Computed values

CoGaS (space group Pmn2_1), at the lattice parameters of IrGaS
functional: HSE06
lowest optical-branch frequency at the BZ center (negative for an imaginary mode): 71.40 cm^-1

Ba5In (space group P4/mmm), biaxially strained by +2.4% in the (100) plane
functional: HSE12
lowest optical-branch frequency at the BZ center (negative for an imaginary mode): 19.40 cm^-1

Cu5Ge (space group Cmmm), at the lattice parameters of Cu5Si
functional: r²SCAN
lowest optical-branch frequency at the BZ center (negative for an imaginary mode): 146.7 cm^-1

GaGeP (space group P3m1)
functional: HSE06
lowest optical-branch frequency at the BZ center (negative for an imaginary mode): 67.11 cm^-1

Sr2IrH5 (space group I4mm)
functional: SOGGA
lowest optical-branch frequency at the BZ center (negative for an imaginary mode): 114.4 cm^-1

CuAl4InO8 (space group R3m)
functional: HSEsol
lowest optical-branch frequency at the BZ center (negative for an imaginary mode): 103.2 cm^-1

VGa (space group Cmcm)
functional: PBEsol
lowest optical-branch frequency at the BZ center (negative for an imaginary mode): 36.87 cm^-1

CdZnSn2As4 (space group I-4), P = 6 GPa
functional: PBEsol
lowest optical-branch frequency at the BZ center (negative for an imaginary mode): 30.87 cm^-1

Rb3KI4 (space group Cmmm)
functional: PBEsol
lowest optical-branch frequency at the BZ center (negative for an imaginary mode): 24.29 cm^-1
average high-frequency dielectric constant: 2.888
directionally averaged long-wavelength refractive index: 1.700

Li2TlPO4 (space group I-42m), -0.5% uniaxial strain along [100]
functional: PBEsol
lowest optical-branch frequency at the BZ center (negative for an imaginary mode): 67.43 cm^-1

Sr2P2O7 (space group C2/m)
functional: PBEsol
lowest optical-branch frequency at the BZ center (negative for an imaginary mode): 56.82 cm^-1
average high-frequency dielectric constant: 2.727
directionally averaged long-wavelength refractive index: 1.651

ZrAuAl (space group F-43m)
functional: PBEsol
lowest optical-branch frequency at the BZ center (negative for an imaginary mode): 194.7 cm^-1

MoSi2-type Au2Al
functional: r²SCAN
lowest optical-branch frequency at the BZ center (negative for an imaginary mode): 86.75 cm^-1

YAgSe2 (space group P2/m), at the lattice parameters of YAgS2
functional: r²SCAN
lowest optical-branch frequency at the BZ center (negative for an imaginary mode): 45.50 cm^-1
average high-frequency dielectric constant: 7.722
directionally averaged long-wavelength refractive index: 2.779

Mg3Sc2Fe (space group P4/mmm)
functional: PBEsol
lowest optical-branch frequency at the BZ center (negative for an imaginary mode): 98.60 cm^-1

Ba2V2Se2OF2 (space group I4/mmm)
functional: MACE-MPA-0 (machine-learned potential)
remark: not the ground state
lowest optical-branch frequency at the BZ center (negative for an imaginary mode): 80.80 cm^-1

Ag2GaAlO4 (space group Pnnm)
functional: r²SCAN
lowest optical-branch frequency at the BZ center (negative for an imaginary mode): 38.77 cm^-1

ScInSe2 (space group P6_3/mmc), biaxially strained by +1% in the (0001) plane
functional: PET-OMat-S (machine-learned potential)
lowest optical-branch frequency at the BZ center (negative for an imaginary mode): 35.09 cm^-1

AlNiP (space group P4/nmm)
functional: PET-OMat-S (machine-learned potential)
lowest optical-branch frequency at the BZ center (negative for an imaginary mode): 92.23 cm^-1

Mg2VO4 (space group C2/m)
functional: PBEsol
lowest optical-branch frequency at the BZ center (negative for an imaginary mode): -26.44 cm^-1

LiCu3TiTe4 (space group P-43m), +3% biaxial strain in the (111) plane
functional: HSEsol+SOC
lowest optical-branch frequency at the BZ center (negative for an imaginary mode): 57.10 cm^-1

NiPdZn2As2 (space group P-4m2), -0.75% uniaxial strain along [100]
functional: PBEsol
lowest optical-branch frequency at the BZ center (negative for an imaginary mode): 70.24 cm^-1

MgB2GeN4 (space group I-42m), +2.4% [100] uniaxial strain
functional: r²SCAN
lowest optical-branch frequency at the BZ center (negative for an imaginary mode): 320.3 cm^-1
average high-frequency dielectric constant: 5.028
directionally averaged long-wavelength refractive index: 2.242

Ag2Cu2TiTe4 (space group I-42m), -1.5% biaxial strain in the (001) plane
functional: HSE06
lowest optical-branch frequency at the BZ center (negative for an imaginary mode): 42.90 cm^-1

Mg2Zn3CdS2Se4 (space group P1), -4.5% biaxial strain in the (100) plane
functional: PBEsol
lowest optical-branch frequency at the BZ center (negative for an imaginary mode): 43.63 cm^-1

Hf2RuN3 (space group Immm), at the lattice parameters of Hf2NbN3
functional: PBEsol
lowest optical-branch frequency at the BZ center (negative for an imaginary mode): -153.0 cm^-1

CsY2TlSe4 (space group P-6m2), +1% uniaxial strain along [0001], other dimensions held
functional: r²SCAN
lowest optical-branch frequency at the BZ center (negative for an imaginary mode): 33.93 cm^-1
average high-frequency dielectric constant: 5.892
directionally averaged long-wavelength refractive index: 2.427
double refraction (n_e − n_o): -0.070

TiNiSi (space group P4/nmm)
functional: PBEsol
lowest optical-branch frequency at the BZ center (negative for an imaginary mode): 171.6 cm^-1
phonon-induced electrical resistivity parallel to the basal plane at room temperature: 31.40 μΩ-cm
phonon-limited electrical resistivity ρ_c at room temperature: 37.25 μΩ-cm
electron-phonon coupling constant λ: 0.166
average distance an electron travels between collisions at room temperature: 8.650 nm

MgAg2SiTe4 (space group I-4)
functional: PET-OMat-S (machine-learned potential)
lowest optical-branch frequency at the BZ center (negative for an imaginary mode): 28.67 cm^-1
directionally averaged lattice thermal conductivity κ_L at room temperature: 0.781 W m-1 K-1
κ_L (⊥ c, 300 K): 0.791 W m-1 K-1
c-axis lattice thermal conductivity at room temperature: 0.761 W m-1 K-1
κ_l,avg (300 K, no isotope scattering): 0.788 W m-1 K-1

ScInGaAl (space group Pmmm)
functional: SevenNet-l3i5 (machine-learned potential)
lowest optical-branch frequency at the BZ center (negative for an imaginary mode): 77.11 cm^-1

NaCaLuH6 (space group P-6), P = 5 GPa
functional: Hartree-Fock
lowest optical-branch frequency at the BZ center (negative for an imaginary mode): 41.10 cm^-1

TiMo5Al2C4 (space group P3m1)
functional: PBEsol
lowest optical-branch frequency at the BZ center (negative for an imaginary mode): 58.36 cm^-1